{"formula": "InGaZnO4 in the amorphous phase", "case": "In atom (neighbours O at 2.11, 2.12, 2.20 and 2.24 Å; H at 1.78 Å; nearest metal Zn at 3.01 Å; 1.78 Å from the defect) at an O vacancy holding one H (charge -1; as H on metal; the missing O was bonded to 2 In and 1 Zn; nearest metals In at 2.0 Å, In at 2.1 Å, Zn at 2.4 Å, Ga at 2.8 Å and Ga at 2.9 Å)", "xc": "r2SCAN", "remark": "not checked against measurements; a learned potential made the glass; metals trap two of the electrons, and in HSE06 such forms are almost never as stable as charge +1; without the cell's charged background, about 0.2 eV higher per unit of positive charge; with the core hole its sign may differ", "initial-state In 1s binding energy relative to the average for indium in the defect-free film [eV]": 0.36, "initial-state In 1s core-level binding energy shift relative to the same atom in the defect-free structure [eV]": 0.40}